Simulation summary

Task: estimate the HSE06 result for Feᵢ in zinc-blende SiGe (space group No. 216) (an ordered alloy, charge 0, spin 1, about Td symmetry, nucleus: Ge with 4 Si at 2.39 to 2.42 Å and 1 Fe at 2.80 Å, 2.8 Å from the atom with the most spin, mean of 6 alike) (remark: the isotropic part lacks core polarization).
Answer: ⁷³Ge principal hyperfine coupling constant of smallest magnitude -3.76 MHz, principal HFCC A(⁷³Ge), intermediate in magnitude -5.13 MHz and ⁷³Ge A-tensor eigenvalue of largest magnitude -5.34 MHz